* Li6VBr7Cl in I4mm, tetragonal: DFT-PBE (remark: doubtful: it includes the strain energy of another functional's geometry) E_mix (ref. Li6VCl8 and Li6VBr8, both Fm-3m) 3.823 meV per atom
* RuCoAl2 in P21, monoclinic, (001) facet, 9.3 Å thick: DFT-PBE electron work function 4.5 eV